Computed values

When an O atom (bonded to 2 In and 1 Ga; to 1 In, 1 Ga and 1 Zn without the defect; 3.64 Å from the defect) at interstitial H (charge -1; as a hydroxyl; nearest metals Zn at 2.5 Å, Ga at 2.7 Å, In at 2.9 Å, Ga at 3.3 Å and Ga at 3.6 Å) in low-density amorphous structure of InGaZnO4 at 5.24 grams per cubic centimetre is calculated with DFT-r2SCAN (remark: not checked against measurements; a learned potential made the glass; metals trap two of the electrons, and in HSE06 such forms are almost never as stable as charge +1; includes a lasting rearrangement of the glass; without the cell's charged background, about 0.2 eV higher per unit of positive charge; with the core hole its sign may differ), the O 1s binding energy shift in the initial-state approximation, relative to the O mean in the pristine film is -0.35 eV and the ΔEB(O 1s, initial state) with respect to the same site in the defect-free cell is -0.35 eV.